Computed values

Compound  Case  Theory  Remark  Result
*CCH2OH → *CCHOH + *H over Ir(111)  -  RPBE//rev-vdW-DF2  not checked against measurements  reaction energy (each species adsorbed separately) -0.08 eV
amorphous Ta2O5 with 4.7 OH/nm²  reaction O-[C4H12NSi]* + Hf(NMe2)4 → O-Hf(NMe2)3* + [C4H12NSi]NMe2 (Hf(NMe2)4 = tetrakis(dimethylamido)hafnium) at a full inhibitor layer of bis(dimethylamino)dimethylsilane (bound by SiMe2(NMe2)2 + H* → SiC4H12N* + C2H7N; 3.1 per nm²), less one molecule per cell,, surface cell area 1.27 nm²  HSE06-D3(BJ)//r²SCAN+rVV10  not checked against measurements; one patch of a glass that a learned potential made; other bonds change too; the slab has a lower form  reaction energy (from the separated reactants to the adsorbed products) 0.32 eV; reaction energy (from the separated reactants to the separated products) -0.49 eV
the reaction SiBr3* → SiBr2* + Br* on Si-terminated ZrSi2(021) (axes c < a < b)  -  RPBE//rev-vdW-DF2  not checked against measurements  reaction energy (each species adsorbed separately) -0.80 eV
Si(111) with one H on each top Si atom  etch step (*Si)GeH2F → *SiH + GeHF(g) (GeHF leaving), 1.15 nm² supercell  ωB97M-V//r²SCAN+rVV10  r2SCAN+rVV10 missed its lab check on desorption; other bonds change too  reaction energy (to the separated products) 1.41 eV